First-principles data

At the r2SCAN+rVV10 level, an O vacancy near the interface of amorphous HfO2 on single-layer WS2 (2.1 Å from interface 1 on the amorphous HfO2 side, site bound to 3 Hf, Fermi energy at the valence band edge of the WS2 monolayer, chemical potential from molecular O2) (remark: one site in one model; a lower structure may be missing; not checked against measurements) shows a formation energy (charge +2) of 1.34 eV.